First-principles data

Compound & System & Method & Remark & Result \\
\hline
phosphosilicate glass with one P to eight Si (modelled as Si32P4O74) & one CH4 molecule, at one cell's lowest site, centred 3.19 Å from the nearest atom of the undisturbed glass, closest contact H to O 2.63 Å & r2SCAN+rVV10 & not checked against measurements; the glass is a bond-switching model & dissolution energy (referenced to the free gas, negative if favorable) -0.34 eV; zero-point energy (ZPE) contribution to the energy of solution 0.04 eV \\
bixbyite indium sesquioxide & $\mathrm{Si_{In}}$–$\mathrm{O_{i}}$, charge 0, spin 1/2, on the In site with 6 O at a mean 2.19 Å, about C1 symmetry, nucleus: Si with 4 O at 1.62 to 1.68 Å, part of the defect, 3.49 Å from the atom with the most spin & DD-PBE0 on HSE06 geometries & this charge is never the stable one; the isotropic part lacks core polarization & isotropic ²⁹Si hyperfine parameter A$_{iso}$ -8.47 MHz; silicon-29 dipolar hyperfine coupling constant (A∥ − A$_{iso}$)/2 -3.65 MHz \\
α-cristobalite SiO2(101) with 2.4 OSiMe3 and 2.4 OH per nm² & surface C atom (bonded to 3 H, and to Si of the adsorbate; 0.8 Å below the adsorbate-free surface's top heavy atom) beside reacted SiF4 (split into CH3F3Si (with CH3 from the slab, with no bond to the surface) and F (on Si)), coverage 0.61 per nm² & r2SCAN ΔSCF on r2SCAN+rVV10 geometries & its lab check passed, but had no case like this; one of several forms of this termination; other products may be lower & carbon 1s ionisation energy referred to the adsorbate-free surface's vacuum level after calibration against a single measured line 289.57 eV \\
a-TiO$_2$ with a surface OH coverage of 4.1 per nm² & reaction C6H11O* + H2 → C6H12O + H* at a full inhibitor layer of 3-hexyne (bound by hexyne + H* → C6H11*; 2.7 per nm²), 1.46 nm² supercell, gas pressure 10 Pa & transition-state theory on optB88-vdW//r2SCAN+rVV10 & r2SCAN+rVV10 missed its lab check on layers' densities and losses; one patch of a glass that a learned potential made & Arrhenius activation energy of the reaction from the adsorbed state at 250 °C 1.61 eV; log10 of the first-order rate constant for reaction of the adsorbed species, in s⁻¹, at 250 °C -5.4; log k$_b$ (base 10, backward reaction, s⁻¹) at 250 °C 11.5; activation energy from the local Arrhenius slope for gaseous product desorption at 250 °C 0.99 eV; log10 of the desorption rate constant of the gaseous product in s⁻¹ at 250 °C 8.6; log10 of the reactive sticking coefficient at 250 °C -21.0 \\
clean AlAs(110) & band of the rock of CH3 bonded to C (the 2nd highest in wavenumber of 3 such; 2 modes per cell) at the reacting site after the step AsH2C(CH3)3(g) → AsHC(CH3)3* + H* (at two bonded surface atoms (bare Al and bare As)), 1.4 nm² cell & r2SCAN+rVV10 & the product may have lower forms & harmonic frequency ω of the band's lowest-frequency mode 1033 cm⁻¹; upper end of the band's harmonic frequency range 1040 cm⁻¹ \\
W–O bond cleavage in WO$_2$(OH)-OWO$_2$OH (a cluster model of WO$_3$) by OH⁻ in aqueous solution & 1 M etchant, +3 explicit H2O, hydrolytic cleavage & LC-ωPBE-D3(BJ)/SMD//B3LYP-D4 & this method missed its lab check; the metal has fewer neighbors than in many solids, so may react far more easily than its film; the metal may hold too few waters; ωB97M-V's barriers on metals are below measured ones; forms with a further bridge, which can be much lower, were left out & free energy of activation ΔG$_{act}$ (25 °C, max. rise from reactants or any prior minimum) 47.0 kJ mol⁻¹; log10(k$_{Eyring}$/s⁻¹) per bond at 25 °C with 1 mol/L etchant 4.6 \\
amorphous In-Ga-Zn oxide (In:Ga:Zn = 10:1:1) & O atom (bonded to 3 In and 1 Zn; 3.64 Å from the defect) at interstitial H (charge +1; as a hydroxyl; nearest metals In at 2.5 Å, In at 2.7 Å, Zn at 2.7 Å, In at 2.9 Å and In at 3.1 Å) & r2SCAN & such values missed their lab check; a learned potential made the glass & ¹⁷O quadrupolar coupling constant C_Q -3.12 MHz; asymmetry η$_Q$ of the quadrupole coupling tensor 0.64 \\
OH-for-Se substitution in a free-standing octahedral (1T) ZrSe$_2$ monolayer & - & r2SCAN+rVV10 & - & ground-state charge for electron chemical potential at midgap 1 e \\
corundum (aluminium oxide) & vacancy-mediated fluorine diffusion on the oxygen sublattice, path: the lowest for long-range travel, charge +3 & r2SCAN & the pair may not be bound; not checked against measurements & barrier height for migration 1.55 eV \\
the first transition state in the aqueous cleavage of the Ge-O bond of Ge(OH)3-OGe(OH)3 (a cluster model of GeO2) by F⁻ & 3 further explicit waters, etchant at 1 mol/L, associative path; at this point: Ge-F forms & B3LYP-D4/C-PCM & - & Ge-O bond distance (bond to the leaving group) 1.784 Å; magnitude of the imaginary frequency ν‡ 124 cm⁻¹; incipient Ge–F bond length 2.431 Å; forming bond–leaving group bond angle 84 deg \\
Ba–Re pair (neutral atoms, isolated) & lowest state found, impact parameter b = 0, vs. E$_{cm}$ & scalar-relativistic PBE0 & not checked against measurements; lacks spin-orbit coupling, which matters here & minimum interatomic separation R$_{min}$ in a collision at 1 eV 2.044 Å; minimum interatomic separation R$_{min}$ in a collision at 3 eV 1.930 Å; minimum interatomic separation R$_{min}$ in a collision at 10 eV 1.741 Å; minimum interatomic separation R$_{min}$ in a collision at 30 eV 1.526 Å; minimum interatomic separation R$_{min}$ in a collision at 100 eV 1.262 Å \\
gallium monophosphide & point defect $\mathrm{H_{i}}$, most stable configuration on the diffusion path & HSE06 & not checked against measurements & lowest of the three principal elastic dipole components, charge +1, Fermi level pinned to the VBM (positive = lattice dilation) 4.9 eV; intermediate principal component of the defect elastic dipole in charge state +1, Fermi energy at the valence-band maximum, positive for a defect that expands the host 4.9 eV; highest principal component of the elastic dipole tensor, P$_{max}$ (charge state +1, Fermi level at the valence band maximum, positive for expansion of the host) 9.7 eV \\